Simulation summary

In1 O3 Sc1 [No. 155], neutral O vacancy (VO) (site 1 of 2), 40-atom simulation cell, with respect to the elemental phases by r²SCAN (remark: doubtful: it includes the strain energy of another functional's geometry) -> formation enthalpy 4.58 eV
Br1 H2 Li1 O1 [No. 63], neutral Li vacancy (VLi) (2-fold site), 40-atom simulation cell, with respect to the elemental phases by GGA-PBEsol -> formation enthalpy 4.74 eV
La1 O7 Sc1 Si2 [No. 5], neutral Si vacancy (VSi), 33-atom simulation cell, with respect to the elemental phases by r²SCAN -> formation enthalpy 13.20 eV
C1 N2 Ti3 [No. 164], neutral Ti vacancy (VTi) (next to 6 N), 24-atom simulation cell, with respect to the elemental phases by GGA-PBE -> formation enthalpy 3.96 eV
C1 N4 Nb2 Ti3 [No. 8], neutral Nb vacancy (VNb) (next to 2 C and 4 N), 30-atom simulation cell, with respect to the elemental phases by GGA-PBEsol -> formation enthalpy 2.77 eV
Li1 Na1 Nb2 O6 [No. 146], neutral Li vacancy (VLi), 40-atom simulation cell, with respect to the elemental phases by MACE-MPA-0 (machine-learned potential) -> formation enthalpy 4.14 eV
Mo1 Si4 W1 [No. 67], neutral W on the Mo site (WMo), 36-atom simulation cell, with respect to the elemental phases by optB88-vdW (remark: doubtful: it includes the strain energy of another functional's geometry) -> formation enthalpy 0.32 eV
Cr3Si (trichromium silicide) [No. 223], neutral Cr on the Si site (CrSi), 32-atom simulation cell, Si-rich chemical potentials by GGA-PBEsol -> formation enthalpy 2.90 eV
Zr2AlN [P63/mmc], neutral Zr vacancy, 32-atom cell, from the pure elements by r²SCAN (remark: doubtful: it includes the strain energy of another functional's geometry) -> formation enthalpy 3.62 eV
Ge2 Se1 Sn1 Te2 [No. 8], neutral Ge on the Sn site (GeSn), 24-atom simulation cell, with respect to the elemental phases by GGA-PBE (remark: doubtful: it includes the strain energy of another functional's geometry) -> formation enthalpy 0.28 eV
BiSb3Se3Te3, neutral Se vacancy (next to 1 Bi and 5 Sb) in a sheet, 20-atom cell, from the pure elements by GGA-PBEsol -> formation enthalpy 1.84 eV
In2Ga2AlP5 [Cm], neutral Al-on-P antisite (next to 4 In), 30-atom cell, from the pure elements by GGA-PBEsol (remark: doubtful: it includes the strain energy of another functional's geometry) -> formation enthalpy 2.51 eV
Al1 In1 O6 Zn3 [No. 160], neutral O vacancy (VO) (site 6 of 6), 33-atom simulation cell, with respect to the elemental phases by GGA-PBE (remark: doubtful: it includes the strain energy of another functional's geometry) -> formation enthalpy 3.91 eV
Mo1 S1 Se1 [No. 187], neutral Se on the S site (SeS), 24-atom simulation cell, with respect to the elemental phases by PBE+D3(BJ) -> formation enthalpy 0.46 eV
Ge1 Si3 Ti4 [No. 69], neutral Si vacancy (VSi) (next to 2 Ge, 2 Si and 8 Ti), 32-atom simulation cell, with respect to the elemental phases by vdW-DF-cx (remark: doubtful: it includes the strain energy of another functional's geometry) -> formation enthalpy 2.27 eV
Al2 Ni1 Rh1 [No. 123], neutral Ni on the Rh site (NiRh), 32-atom simulation cell, with respect to the elemental phases by GGA-PBE (remark: doubtful: it includes the strain energy of another functional's geometry) -> formation enthalpy 0.77 eV
delafossite copper indium oxide, neutral native O interstitial (O(i)), 28-atom simulation cell, with respect to the elemental phases by PBE+D4 (remark: doubtful: it includes the strain energy of another functional's geometry) -> formation enthalpy -0.83 eV
FeB-type titanium monosilicide [No. 62], neutral interstitial O atom (O(i)), 32-atom simulation cell, Si-rich chemical potentials by LDA (remark: doubtful: it includes the strain energy of another functional's geometry) -> formation enthalpy -2.01 eV
LaIn3 [Pm-3m], neutral H interstitial, 32-atom cell, La-rich by SevenNet-0 (machine-learned potential) -> formation enthalpy 0.23 eV
tetragonal bismuth(III) oxybromide [No. 129], neutral interstitial H atom (H(i)), 24-atom simulation cell, with respect to the elemental phases by PET-OMat-S+D3(BJ) (machine-learned potential) -> formation enthalpy 1.17 eV
L10 MnPd [P4/mmm], neutral Mn vacancy, 32-atom cell, Pd-rich by GGA-PBE -> formation enthalpy 1.02 eV
C5 Ge1 Si6 [No. 25], neutral native Ge interstitial (Ge(i)), 48-atom simulation cell, with respect to the elemental phases by MACE-MPA-0 (machine-learned potential) -> formation enthalpy 4.51 eV
N4 Nb1 Ta1 Zr2 [No. 187], neutral Ta on the Nb site (TaNb), 32-atom simulation cell, with respect to the elemental phases by GGA-PBE -> formation enthalpy 0.07 eV
Cl3 Cs1 Sc1 [No. 194], neutral Sc vacancy (VSc), 30-atom simulation cell, with respect to the elemental phases by PET-OMAD-S (machine-learned potential) -> formation enthalpy -0.20 eV
Ni1 Pd1 Si4 Ti2 [No. 6], neutral Pd on the Si site (PdSi) (next to 2 Ni, 1 Pd, 3 Si and 4 Ti), 32-atom simulation cell, with respect to the elemental phases by r²SCAN (remark: doubtful: it includes the strain energy of another functional's geometry) -> formation enthalpy 0.15 eV
CsCl-type ruthenium monosilicide, neutral Si vacancy (VSi), 32-atom simulation cell, Si-rich chemical potentials by r²SCAN+rVV10 (remark: doubtful: it includes the strain energy of another functional's geometry) -> formation enthalpy 1.05 eV
Al1 Ge1 Na3 Se1 [No. 9], neutral native Se interstitial (Se(i)), 24-atom simulation cell, with respect to the elemental phases by MACE-MPA-0 (machine-learned potential) -> formation enthalpy -1.32 eV
Ge3Si3N8 [C2], neutral N vacancy (site 4 of 4), 28-atom cell, from the pure elements by GGA-PBE -> formation enthalpy 3.98 eV
spinel zinc indate, neutral interstitial Cu atom (Cu(i)), 28-atom simulation cell, with respect to the elemental phases by PBE+D3(BJ) (remark: doubtful: it includes the strain energy of another functional's geometry) -> formation enthalpy 2.70 eV
Br2 Mo2 S1 [No. 63], neutral S vacancy (VS) (4-fold site), 30-atom simulation cell, with respect to the elemental phases by rVV10 -> formation enthalpy 3.08 eV
PtAs2 (platinum diarsenide) [No. 164], neutral As on the Pt site (AsPt), 27-atom simulation cell, As-rich chemical potentials by PBE+D3(BJ) -> formation enthalpy 0.33 eV
Mo1 S4 W1 [No. 187], neutral native W interstitial (W(i)), 24-atom simulation cell, with respect to the elemental phases by GGA-PBE (remark: doubtful: it includes the strain energy of another functional's geometry) -> formation enthalpy 3.08 eV